According to HSE06, Hf2TiN2 in R-3m has a calculated band gap of 0.00 eV.
At the r2SCAN level, Li3Ag in Cmmm shows a calculated band gap of 0.00 eV.
At the HSE06 level, intermetallic MgAg₂Al₂ in C2/m, no. 12 shows a calculated band gap of 0.00 eV.
At the LDA level, Li3YSc2S3Te3 in P31m (-1.6% biaxial strain in the (10-10) plane) shows a calculated band gap of 1.02 eV.
At the HSE06 level, Al2In2N2PAs in P1 shows a calculated band gap of 1.52 eV.
Measurements on YVO4 (I41/amd) find a band gap of 3.5 eV (host of activated phosphor). According to HSE06, scheelite-type YVO4 in I41/a has a calculated band gap of 4.53 eV.
According to HSE06, GaAl₃P₂As₂ in Amm2, no. 38 (+0.8% uniaxial deformation along [100]) has a calculated band gap of 1.95 eV.
According to HSE06, HfSi₅Mo₂Ru₄ in I4/mmm, no. 139 has a calculated band gap of 0.00 eV.
At the HSE06 level, the iridium boride Ir₂B in P6₃/mmc, no. 194 shows a calculated band gap of 0.00 eV.
In the lab, BeTe (F-43m) shows a band gap of 2.8 eV (zinc blende, 300 K, indirect, optical reflection). According to DD-r2SCANH, BeTe in F-43m has a calculated band gap of 3.04 eV.
According to HSE06, Ga₂In₂AsP₃ in Pmm2, no. 25 has a calculated band gap of 1.37 eV.
Experimentally, PtS2 (P-3m1) has a band gap of 0.95 eV. According to HSE06+D3(BJ), PtS2 in C2/m has a calculated band gap of 1.15 eV.
According to LAK, intermetallic MgAg₃ in Pmmm, no. 47 has a calculated band gap of 0.00 eV.
In experiments on unstrained CdTe (F-43m), the band gap is 1.56 eV (0 K). At the r2SCANh level, zinc-blende CdTe in F-43m (+3.38% shear strain between [001] and [110]) shows a calculated band gap of 1.55 eV.
At the r2SCAN level, LiSbO2 in C2/c shows a calculated band gap of 2.62 eV.
According to WC, AcLaLi₄K₂As₄ in C2/m, no. 12 has a calculated band gap of 0.95 eV.
According to OFR2, the aluminum indium niobium oxide AlInNb₂O₈ in P2, no. 3 has a calculated band gap of 3.28 eV.
According to HSE06, GaAlS3 in R3c has a calculated band gap of 2.58 eV.
According to TPSS, the gallium aluminum arsenide Ga₃Al₄As₇ in I-4m2, no. 119 has a calculated band gap of 1.37 eV.
According to HISS, intermetallic V₅Ni in Cmmm, no. 65 (under 1.5 GPa) has a calculated band gap of 0.00 eV.
Measurements on unstrained Ni2B (I4/mcm) find a band gap of 0 eV (metallic, no gap). According to HSE03, the nickel boride Ni₂B in I4/mcm, no. 140 (-1% isotropic strain within the (001) plane) has a calculated band gap of 0.00 eV.
At the mTASK level, AlAg₂BS₄ in I-4, no. 82 (+1.5% isotropic strain within the (001) plane) shows a calculated band gap of 3.59 eV.
At the r2SCAN-L level, CuNa₂SiS₂Se₂ in Fmm2, no. 42 shows a calculated band gap of 0.00 eV.
According to PBEsol+DMFT, CaRuCoAs2 in I-4m2 has a calculated band gap of 0.00 eV.